HSEsol predicts that monoclinic CsScSnS4 [C2/m] has an E_form of -1.36 eV atom⁻¹. r2SCAN+rVV10 gives PdPtSe2 [Pmmm] an E_form of -0.33 eV atom⁻¹. r2SCAN+rVV10 predicts that trigonal ZnTaWN3 [P3m1] has an E_form of -0.70 eV atom⁻¹. HSE06 hybrid DFT gives trigonal CeCdN2 [P3m1] an E_form of -0.61 eV atom⁻¹.